Simulation summary

GW (G₀W₀@HSE06) predicts that SrCaNCl (#186) has a calculated band gap of 3.92 eV.

WC gives NbRu (#59) a density of states within about 0.2 eV of the Fermi level of 1.317 states/eV per atom and a mean Fermi velocity of 3.585 10⁵ m/s.

r²SCAN gives Sc2GaAl3 (#25) an energy of formation of -0.55 eV/atom.

GGA-PBEsol predicts that Mg2AgZn2Hg (C2/m) (+2.25% biaxial strain in the (001) plane) has a lattice constant a of 9.410 Å, a lattice constant b of 5.284 Å, a lattice constant c of 5.496 Å, a density of 7.314 g/cm³, a mean distance to the nearest neighbour of 2.817 Å and a shortest distance from Mg to its first shell of neighbours of 3.113 Å.

r²SCAN predicts that Ba4SnSiO8 (Pm) (remark: without LO-TO splitting) has a top optical phonon of 879 cm-1.

r²SCAN gives MoPt2Ni (P4/mmm) (remark: doubtful: differences from other cells or methods may come from unequal k-meshes, smearings or other settings) a lowest optical phonon at the zone centre (negative if imaginary) of 93.12 cm⁻¹.

GGA-PBEsol predicts that NbZrTa2Si2 (#42) has a lowest optical phonon at the zone centre (negative if imaginary) of 115.2 cm⁻¹, an electron-phonon coupling constant λ of 0.431 and an electrons' mean free path at 300 K of 4.564 nm.

vdW-DF3-opt1 predicts that Ga2AlPTe3 (Cm) (remark: doubtful: the gap is so narrow that the bands may be crossed or inverted) has a calculated band gap of 0.03 eV.

Stillinger-Weber (force field) gives Cd6Hg2Se5Te3 (#156) a shear modulus (Hill average) of 22.94 GPa, a Young's modulus (Hill average) of 59.37 GPa, an elastic constant C11 of 79.01 GPa, an elastic constant C12 of 33.09 GPa, an elastic constant C13 of 30.57 GPa and an elastic constant C33 of 85.68 GPa.

GGA-PBEsol predicts that LiRuPdIn (#216) has a lowest optical phonon at the zone centre (negative if imaginary) of 151.3 cm⁻¹.

DFT-LDA predicts that YOs (#194) has a density of states within about 0.2 eV of the Fermi level of 0.384 states/eV per atom and a mean Fermi velocity of 7.266 10⁵ m/s.

GGA-PBEsol gives BaSrMo2O8 (#119) a mean electron mass of 1.13 m_e.